DFT results

RPBE predicts that a lone Cu adatom on the W-alloyed Ru(0001) surface, with W in 25% of top-layer sites (remark: not checked against measurements; the added element's arrangement is assumed) has a minimum activation energy for surface diffusion by hopping of 0.128 eV.
RPBE predicts that a single Mo adatom on Mo(110) with a 3:1 Mo:Zn mixed surface layer (remark: not checked against measurements; the added element's arrangement is assumed) has a minimum activation energy for surface diffusion by hopping of 1.425 eV and a barrier for replacement of a surface-layer atom by the adatom (exchange process) of 1.079 eV.
RPBE gives isolated W(ads) on biaxially strained Cu(100) (ε = −1.5%, compressive) (remark: not checked against measurements; functionals disagree on its spin) a minimum activation energy for surface diffusion by hopping of 0.635 eV and a barrier for replacement of a surface-layer atom by the adatom (exchange process) of 0.658 eV.
RPBE predicts that a single Cu adatom on Ta(110) with W in a quarter of its top layer (remark: not checked against measurements; the added element's arrangement is assumed) has a minimum activation energy for surface diffusion by hopping of 0.434 eV.
RPBE predicts that a lone Ru adatom on the Ti-alloyed Co(0001) surface, with Ti in 25% of top-layer sites (remark: not checked against measurements; the added element's arrangement is assumed) has a minimum activation energy for surface diffusion by hopping of 0.570 eV and a barrier for replacement of a surface-layer atom by the adatom (exchange process) of 1.123 eV.
PBEsol predicts that isolated Mo(ads) on biaxially strained W(110) (ε = −3%, compressive) (remark: not checked against measurements) has a minimum activation energy for surface diffusion by hopping of 0.786 eV.